Simulation summary

At the SevenNet-l3i5 (machine-learned potential) level, RhW3 [Pm-3m] (remark: without LO-TO splitting) shows a top optical phonon of 173 cm-1. According to HSE06+D3, BiMgCaBr [R-3m] (same cell size and shape as CaMgBiI) (remark: without LO-TO splitting) has a top optical phonon of 249 cm-1. At the DFT-PBEsol level, Al2CuZnAg4 [Cmmm] (same cell size and shape as Pd4ZnCuAl2) (remark: without LO-TO splitting) shows a top optical phonon of 315 cm-1. According to PET-MAD-S 1.6 (machine-learned potential), Ga3BP3Sb [Amm2] (remark: without LO-TO splitting) has a top optical phonon of 599 cm-1.